Computed values

NiSrGe2(100) (Cmcm) (spin polarization neglected) was studied in DFT-r2SCAN, where its surface energy γ equals 0.99 J/m².

Within DFT-r2SCAN, the (2-1-11) surface of Fe2Ni7 (P-31m) is found to have a surface energy γ of 2.12 J/m².

Within r2SCAN+U, the (001) surface of angelellite (Fe4O11As2) is found to have a surface energy γ of 0.86 J/m².

The (110) surface of ScTaRu2 (Fm-3m) was studied in DFT-r2SCAN, where its surface energy γ equals 2.55 J/m².

Within r2SCAN+rVV10, BiSc2Se(10-11) (P-6m2) is found to have a surface energy γ of 1.03 J/m².

Within DFT-r2SCAN, the (210) surface of FeCo4 (I4/m) is found to have a surface energy γ of 2.66 J/m².

Within DFT-r2SCAN, InCa2N(021) (Cmcm) is found to have a surface energy γ of 0.79 J/m².

Within DFT-r2SCAN, Co24Fe5(211) (I-43m) is found to have a surface energy γ of 2.56 J/m².

The (10-10) surface of SrErAl3SiO3N4 (P63mc) was studied in DFT-r2SCAN, where its surface energy γ equals 1.96 J/m².

Ba3As2P(11-20) (P-62m) was studied in r2SCAN+rVV10 (remark: may be polar), where its surface energy γ equals 0.80 J/m².

Within DFT-r2SCAN, GeTe2O6(10-4) (P21/c) is found to have a surface energy γ of 0.78 J/m².

The (110) surface of BeCdGe2P4 (I-4) was studied in DFT-r2SCAN, where its surface energy γ equals 0.85 J/m².

Within DFT-r2SCAN, Sc2GeS(10-14) (R-3m) is found to have a surface energy γ of 0.76 J/m².

Within DFT-r2SCAN, Mg3SrGeN4(40-3) (Cm) (remark: may be polar) is found to have a surface energy γ of 1.43 J/m².

Cu2BaKTe4(116) (I4mm) was studied in r2SCAN+rVV10, where its surface energy γ equals 0.45 J/m².

Within DFT-r2SCAN, Al10Re2Th(021) (Cmcm) is found to have a surface energy γ of 1.62 J/m².

Within DFT-r2SCAN, Sc6O5(021) (C2/m) is found to have a surface energy γ of 1.39 J/m².

Within DFT-r2SCAN, Be2Ta3(301) (P4/mbm) is found to have a surface energy γ of 3.16 J/m².

Within DFT-r2SCAN, L21 AlCu2Sc(111) is found to have a surface energy γ of 1.68 J/m².

Within DFT-r2SCAN, MnFe2Si(111) (F-43m) is found to have a surface energy γ of 2.10 J/m².

Al5Hf4(100) (I4/mmm) was studied in DFT-r2SCAN, where its surface energy γ equals 1.97 J/m².

Within r2SCAN+rVV10, SnAg2TeS2(100) (Cmc21) is found to have a surface energy γ of 0.31 J/m².

Within r2SCAN+rVV10, ZnTi2N(150) (Cmcm) is found to have a surface energy γ of 2.03 J/m².

Within DFT-r2SCAN, GeSe2(110) (Fdd2) is found to have a surface energy γ of 0.26 J/m².